WC predicts that AlBi2O6V in P4/mmm (remark: doubtful: it includes the strain energy of another functional's geometry) has a formation energy of -1.85 eV per atom.

MACE-MPA-0 (machine-learned potential) predicts that Ge3Sc2Se2Te4 in R3m (remark: doubtful: it includes the strain energy of another functional's geometry) has a formation energy of -0.60 eV per atom.

PET-OMat-S (machine-learned potential) gives Ag2HfRb2Te4 in C2/m a formation energy of -0.71 eV per atom.

MACE-MPA-0 (machine-learned potential) predicts that CaPdCl4 in I4/mcm has a formation energy of -1.49 eV per atom.

PBEsol predicts that Hg3Ir2Sc3 in P-62m has a formation energy of -0.64 eV per atom.

PET-OMat-S (machine-learned potential) gives CoSnV2 in Immm a formation energy of -0.05 eV per atom.

LDA predicts that CdHg2MgSe4 in R3m (R3m atomic arrangement with 10% mixed pairs) (remark: doubtful: it includes the strain energy of another functional's geometry) has a formation energy of -0.55 eV per atom.

PBEsol gives BaAg2ZrTeS2Se in P1 a formation energy of -0.99 eV per atom.

PBEsol gives BeCu2Se3SiTe in P1 a formation energy of -0.33 eV per atom.

HSE06 predicts that CSe2 in P-3m1 (remark: doubtful: it includes the strain energy of another functional's geometry) has a formation energy of 1.61 eV per atom.

PBEsol predicts that GeS4Sc2 in C2/m has a formation energy of -1.43 eV per atom.

HSE06 predicts that ZrMoSi in P-62m (remark: doubtful: it includes the strain energy of another functional's geometry) has a formation energy of -0.69 eV per atom.

LAK gives FePt4Zr in F-43m (remark: doubtful: it includes the strain energy of another functional's geometry) a formation energy of -0.46 eV per atom.

PBEsol predicts that Al3NiPt2 in P-4m2 has a formation energy of -0.63 eV per atom.

PBEsol gives Ge2Pt2Y in P4/nmm a formation energy of -0.91 eV per atom.

PBEsol gives Zr3Ta2AlC2 in P3m1 a formation energy of -0.51 eV per atom.

PBEsol predicts that ordered Sn0.5Ge1.5Pb3 in R3m has a formation energy of 0.31 eV per atom.

AM05 gives Nb3Te in Pm-3n a formation energy of -0.25 eV per atom.

r²SCAN gives AlCu5Pt2 in C2/m (remark: doubtful: it includes the strain energy of another functional's geometry) a formation energy of -0.33 eV per atom.

BEEF-vdW gives FeO3Y in R-3c (remark: doubtful: it includes the strain energy of another functional's geometry) a formation energy of -2.38 eV per atom.

MACE-MPA-0 (machine-learned potential) predicts that NW in P63mc (P63mc symmetry prior to optimization) (remark: doubtful) has a formation energy of -0.22 eV per atom. In experiments on NW (δ, WC-type, P-6m2), the formation enthalpy is -24.5 kJ/mol (298 K).

vdW-DF gives ordered In0.25Ga0.75P in P3m1 (remark: doubtful: it includes the strain energy of another functional's geometry) a formation energy of -0.32 eV per atom.

PET-MAD-S 1.6 (machine-learned potential) gives As3SbTe6 in P21/m a formation energy of -0.02 eV per atom.

PET-OMat-S (machine-learned potential) predicts that AlNiTaW in F-43m has a formation energy of 0.00 eV per atom.

MACE-MPA-0 (machine-learned potential) gives Co4IrTa in F-43m a formation energy of -0.19 eV per atom.

HSE06 predicts that CsLaPbF6 in P321 (P3 order with 40% unlike pairs) has a formation energy of -3.35 eV per atom.

rSCAN gives CdHgMg2Se4 in P3m1 (remark: doubtful: it includes the strain energy of another functional's geometry) a formation energy of -0.99 eV per atom.

MS-PBEl predicts that TaIrP in Pnma (remark: doubtful: it includes the strain energy of another functional's geometry) has a formation energy of -0.63 eV per atom.

r2SCAN+rVV10 gives GeMnSc in I4/mmm (remark: doubtful: it includes the strain energy of another functional's geometry) a formation energy of -0.67 eV per atom.

SevenNet-l3i5 (machine-learned potential) predicts that AlCoTa in P-62m has a formation energy of -0.47 eV per atom.

r²SCAN predicts that Sc2RuPd in Fm-3m has a formation energy of -0.82 eV per atom.

r2SCAN+rVV10 predicts that MoPtSe6V in Cm has a formation energy of -0.59 eV per atom.